Computed values

r²SCAN gives C<sub>2</sub>HfSi in P3m1 a unit cell dimension a of 3.366 Å and a c-axis lattice parameter of 5.338 Å.

PBEsol predicts that BaO<sub>9</sub>Sr<sub>2</sub>Ti<sub>3</sub> in P4/mmm has a unit cell dimension a of 3.926 Å and a c-axis lattice parameter of 11.78 Å.

PBEsol predicts that a Ge-for-Ga substitution (site 1 of 2) in As<sub>3</sub>Ga<sub>2</sub>In in P2<sub>1</sub> (1 in 8) has a unit cell dimension a of 4.140 Å, a b-axis length of 6.727 Å, a c-axis lattice parameter of 10.89 Å, an average bond length at the dopant site (4 nearest neighbors) of 2.512 Å and a ΔV/V (per-atom volumes) of 0.682 %.

PBE predicts that a Si-for-P substitution (next to 3 Al and 1 In) in AlAsIn<sub>2</sub>P<sub>2</sub> in P3m1 (1 in 8) has a unit cell dimension a of 4.146 Å, a c-axis lattice parameter of 10.30 Å, an average bond length at the dopant site (4 nearest neighbors) of 2.505 Å and a ΔV/V (per-atom volumes) of 0.614 %.

r²SCAN predicts that Cd<sub>4</sub>MgSe<sub>3</sub>Te<sub>2</sub> in Cm has a unit cell dimension a of 14.70 Å, a b-axis length of 4.444 Å and a c-axis lattice parameter of 10.87 Å.

r²SCAN gives a B-for-C substitution (site 2 of 3) in C<sub>3</sub>W<sub>2</sub>Zr<sub>2</sub> in R3m (1 in 12) a unit cell dimension a of 3.177 Å, a c-axis lattice parameter of 30.66 Å, an average bond length at the dopant site (6 nearest neighbors) of 2.283 Å and a ΔV/V (per-atom volumes) of 0.630 %.

PBE predicts that H<sub>2</sub>NaO<sub>2</sub>Rb in Pm (under +1% of biaxial strain in the (001) plane (on the ordered crystal's own axes)) has a unit cell dimension a of 4.339 Å, a b-axis length of 4.171 Å and a c-axis lattice parameter of 6.130 Å.

PBE+D3(BJ) predicts that ZrMoSe4 in Cm has a unit cell dimension a of 12.57 Å, a b-axis length of 3.441 Å, a c-axis lattice parameter of 6.040 Å, a mass per unit volume of 6.499 g cm⁻³, a mean NN distance of 2.575 Å and a β (conventional cell) of 100.3 deg.